Formula; Space group; Functional; Density of states N(E) averaged over approximately EF ± 0.4 eV [states/eV per atom]
ordered Zr1.5Ti0.5NbN3; P3m1, no. 156; r2SCAN+SOC; 0.313